a-HfSiO4, one Kr atom, bottleneck of one cell, ring = 3 Hf + 4 Si + 7 O, d(bottleneck center–nearest atom) = 1.6 Å in the unperturbed host, guest–host d_min = 2.69 Å for Kr···O by r2SCAN+rVV10 (remark: a learned potential made the glass) -> hop length 4.6 Å, maximum net host-atom displacement Δr_max for the jump 0.6 Å, ΔE‡ for that one hop from the shallower to the deeper site (coarser settings) 1.76 eV, saddle-point energy of that single hop relative to its lower-energy endpoint (lower-precision settings) 2.54 eV
amorphous GeS2, one Ar atom, at one cell's bottleneck, in a ring of 9 Ge and 9 S atoms, centred 2.43 Å from the nearest atom of the undisturbed glass, closest contact Ar to S 3.12 Å by r2SCAN+rVV10 (remark: a learned potential made the glass; the top is approximate, as no saddle converged) -> hop length 5.0 Å, maximum net host-atom displacement Δr_max for the jump 0.5 Å, ΔE‡ for that one hop from the shallower to the deeper site (coarser settings) 0.12 eV, saddle-point energy of that single hop relative to its lower-energy endpoint (lower-precision settings) 0.58 eV
OSG (SiCOH) with two methyl groups per three Si atoms (modeled as Si27C18O45H54), one H2 molecule, at one supercell's bottleneck, with a closest H–H contact of 2.34 Å and its centre 1.9 Å from the nearest atom of the empty host by r2SCAN+rVV10 (remark: the glass is a bond-switching model) -> hop length 4.3 Å, maximum net host-atom displacement Δr_max for the jump 0.2 Å, ΔE‡ for that one hop from the shallower to the deeper site (coarser settings) 0.07 eV, saddle-point energy of that single hop relative to its lower-energy endpoint (lower-precision settings) 0.13 eV
a-Al3O3N, one He atom, passing through one cell's bottleneck, a ring of 5 Al, 1 N and 4 O, centre 0.96 Å from the closest atom of the undisturbed matrix, closest approach of He to Al 2.10 Å by r2SCAN+rVV10 (remark: a learned potential made the glass; bonds of the glass change) -> hop length 2.9 Å, maximum net host-atom displacement Δr_max for the jump 0.2 Å, ΔE‡ for that one hop from the shallower to the deeper site (coarser settings) 0.03 eV, saddle-point energy of that single hop relative to its lower-energy endpoint (lower-precision settings) 0.37 eV
Si44N62H26 model of a-SiN:H with 20% hydrogen content, one N2 molecule, one supercell's bottleneck, ring window of 9 Si + 9 N atoms, centered 1.68 Å from the nearest atom of the guest-free host, minimum contact distance d(N–H) = 2.06 Å by r2SCAN+rVV10 (remark: the glass is a bond-switching model; for the intact gas, which may also react with the glass) -> hop length 4.0 Å, maximum net host-atom displacement Δr_max for the jump 0.6 Å, ΔE‡ for that one hop from the shallower to the deeper site (coarser settings) 0.04 eV, saddle-point energy of that single hop relative to its lower-energy endpoint (lower-precision settings) 1.59 eV
amorphous Si:H at 10 at.% H concentration (cell composition H12Si108), one H2 molecule, bottleneck of one supercell, 12-atom Si ring, centered 1.46 Å from the nearest atom of the pristine host, shortest guest–host distance 1.70 Å for H···H by r2SCAN+rVV10 (remark: a learned potential made the glass; for the intact gas, which may also react with the glass) -> hop length 3.2 Å, maximum net host-atom displacement Δr_max for the jump 0.9 Å, ΔE‡ for that one hop from the shallower to the deeper site (coarser settings) 0.59 eV, saddle-point energy of that single hop relative to its lower-energy endpoint (lower-precision settings) 0.60 eV
hydrogenated amorphous silicon carbonitride (SiCN:H) with 39% H (modelled as Si36N22C28H54), one CO2 molecule, at one cell's bottleneck, centred 1.9 Å from the nearest atom of the undisturbed glass, closest contact C to H 2.02 Å by r2SCAN+rVV10 (remark: the glass is a bond-switching model; for the intact gas, which may also react with the glass) -> hop length 2.5 Å, maximum net host-atom displacement Δr_max for the jump 1.0 Å, ΔE‡ for that one hop from the shallower to the deeper site (coarser settings) 0.08 eV, saddle-point energy of that single hop relative to its lower-energy endpoint (lower-precision settings) 0.21 eV
Si28B24N54C8H10 model of amorphous SiBCN with 8 at.% hydrogen, one He atom, one cell's bottleneck, ring composition 5 Si, 2 B, 7 N, center 1.64 Å from the nearest unperturbed host atom, shortest guest–host distance 1.75 Å (He–H) by r2SCAN+rVV10 (remark: the glass is a bond-switching model) -> hop length 6.1 Å, maximum net host-atom displacement Δr_max for the jump 0.0 Å, ΔE‡ for that one hop from the shallower to the deeper site (coarser settings) 0.30 eV, saddle-point energy of that single hop relative to its lower-energy endpoint (lower-precision settings) 0.31 eV
densified amorphous SiO2, one H2 molecule, at one cell's bottleneck, in a ring of 6 Si and 6 O atoms, centred 1.85 Å from the nearest atom of the undisturbed glass, closest contact H to O 2.06 Å by r2SCAN+rVV10 (remark: the glass is a bond-switching model) -> hop length 3.8 Å, maximum net host-atom displacement Δr_max for the jump 0.3 Å, ΔE‡ for that one hop from the shallower to the deeper site (coarser settings) 0.82 eV, saddle-point energy of that single hop relative to its lower-energy endpoint (lower-precision settings) 0.84 eV
Si28B6P4O75 glass (a borophosphosilicate with Si, B and P in the atomic proportions 14:3:2), one NH3 molecule, at the bottleneck of one simulation cell, in a ring of 7 Si, 1 B, 1 P and 9 O atoms, centered 2.09 Å from the nearest atom of the unperturbed glass, shortest contact H–O 2.24 Å by r2SCAN+rVV10 (remark: the glass is a bond-switching model; a lower path may be missing) -> hop length 4.1 Å, maximum net host-atom displacement Δr_max for the jump 0.3 Å, ΔE‡ for that one hop from the shallower to the deeper site (coarser settings) 0.32 eV, saddle-point energy of that single hop relative to its lower-energy endpoint (lower-precision settings) 0.77 eV
organosilicate glass (SiCOH) with one methyl group to three Si (modelled as Si30C10O55H30), one CO2 molecule, at one cell's bottleneck, in a ring of 11 Si and 11 O atoms, centred 2.1 Å from the nearest atom of the undisturbed glass, closest contact O to H 2.34 Å by r2SCAN+rVV10 (remark: the glass is a bond-switching model) -> hop length 6.9 Å, maximum net host-atom displacement Δr_max for the jump 1.5 Å, ΔE‡ for that one hop from the shallower to the deeper site (coarser settings) 0.17 eV, saddle-point energy of that single hop relative to its lower-energy endpoint (lower-precision settings) 0.75 eV
organosilicate glass (SiCOH) with one methyl group to each Si (modelled as Si22C22O33H66), one CO2 molecule, at one cell's bottleneck, centred 1.48 Å from the nearest atom of the undisturbed glass, closest contact O to H 2.48 Å by r2SCAN+rVV10 (remark: the glass is a bond-switching model) -> hop length 3.6 Å, maximum net host-atom displacement Δr_max for the jump 1.4 Å, ΔE‡ for that one hop from the shallower to the deeper site (coarser settings) 0.22 eV, saddle-point energy of that single hop relative to its lower-energy endpoint (lower-precision settings) 0.23 eV
a-SiC:H with 42 at.% H (modeled as Si40C44H60), one Ne atom, in the limiting constriction of one cell, whose centre lies 1.71 Å from the nearest atom of the undistorted network, shortest contact 1.93 Å for Ne···H by r2SCAN+rVV10 (remark: the glass is a bond-switching model) -> hop length 3.2 Å, maximum net host-atom displacement Δr_max for the jump 0.2 Å, ΔE‡ for that one hop from the shallower to the deeper site (coarser settings) 0.24 eV, saddle-point energy of that single hop relative to its lower-energy endpoint (lower-precision settings) 0.38 eV
a-Si3N4, one Kr atom, passing through a ring of 6 Si and 6 N at one periodic cell's bottleneck, centred 1.71 Å from the nearest atom of the undisturbed structure, closest contact 2.45 Å between Kr of the gas and N of the glass by r2SCAN+rVV10 (remark: a learned potential made the glass; bonds of the glass change) -> hop length 6.1 Å, maximum net host-atom displacement Δr_max for the jump 0.5 Å, ΔE‡ for that one hop from the shallower to the deeper site (coarser settings) 2.69 eV, saddle-point energy of that single hop relative to its lower-energy endpoint (lower-precision settings) 4.74 eV
organosilicate glass (SiCOH) with CH2 as a quarter of its bridges (modelled as Si32C16O48H32), one CO2 molecule, at one cell's bottleneck, in a ring of 8 Si, 2 C and 6 O atoms, centred 2.06 Å from the nearest atom of the undisturbed glass, closest contact C to H 2.25 Å by r2SCAN+rVV10 (remark: the glass is a bond-switching model) -> hop length 3.9 Å, maximum net host-atom displacement Δr_max for the jump 0.4 Å, ΔE‡ for that one hop from the shallower to the deeper site (coarser settings) 0.21 eV, saddle-point energy of that single hop relative to its lower-energy endpoint (lower-precision settings) 0.88 eV
a-AlN, one H2 molecule, passing through a ring of 4 Al and 4 N at one periodic cell's bottleneck, centred 1.72 Å from the nearest atom of the undisturbed structure, closest contact 1.65 Å between H of the gas and N of the glass by r2SCAN+rVV10 (remark: a learned potential made the glass; for the intact gas, which may also react with the glass) -> hop length 5.3 Å, maximum net host-atom displacement Δr_max for the jump 0.1 Å, ΔE‡ for that one hop from the shallower to the deeper site (coarser settings) 1.68 eV, saddle-point energy of that single hop relative to its lower-energy endpoint (lower-precision settings) 2.18 eV
a-Nb2O5, one Ar atom, passing through a ring of 7 Nb and 7 O at one periodic cell's bottleneck, centred 1.86 Å from the nearest atom of the undisturbed structure, closest contact 2.46 Å between Ar of the gas and O of the glass by r2SCAN+rVV10 (remark: a learned potential made the glass; bonds of the glass change) -> hop length 6.3 Å, maximum net host-atom displacement Δr_max for the jump 1.9 Å, ΔE‡ for that one hop from the shallower to the deeper site (coarser settings) 0.85 eV, saddle-point energy of that single hop relative to its lower-energy endpoint (lower-precision settings) 2.46 eV
amorphous phosphosilicate with a 1:8 phosphorus-to-silicon atom ratio (represented by Si32P4O74), one Ne atom, passing through a ring of 6 Si and 6 O at one periodic cell's bottleneck, centred 2.25 Å from the nearest atom of the undisturbed structure, closest contact 2.46 Å between Ne of the gas and O of the glass by r2SCAN+rVV10 (remark: the glass is a bond-switching model; the top is approximate, as no saddle converged) -> hop length 5.1 Å, maximum net host-atom displacement Δr_max for the jump 1.1 Å, ΔE‡ for that one hop from the shallower to the deeper site (coarser settings) 0.34 eV, saddle-point energy of that single hop relative to its lower-energy endpoint (lower-precision settings) 0.49 eV
a-TiO2, one H2 molecule, passing through a ring of 5 Ti and 5 O at one periodic cell's bottleneck, centred 1.83 Å from the nearest atom of the undisturbed structure, closest contact 1.97 Å between H of the gas and O of the glass by r2SCAN+rVV10 (remark: a learned potential made the glass; for the intact gas, which may also react with the glass) -> hop length 2.6 Å, maximum net host-atom displacement Δr_max for the jump 0.6 Å, ΔE‡ for that one hop from the shallower to the deeper site (coarser settings) 0.08 eV, saddle-point energy of that single hop relative to its lower-energy endpoint (lower-precision settings) 1.25 eV